Q: What does r2SCAN give for tetragonal AgPt3Hf2 (space group P4mm, no. 99)?
A: The minimum hafnium–platinum bond distance d_min is 2.74 Å, the shortest Pt–Pt bond length is 2.80 Å and the minimum platinum–silver bond distance d_min is 2.81 Å.

Q: What does r2SCAN give for monoclinic As2Te2O9 (space group Cc, no. 9)?
A: The minimum arsenic–oxygen bond distance d_min is 1.68 Å and the minimum tellurium–oxygen bond distance d_min is 1.91 Å.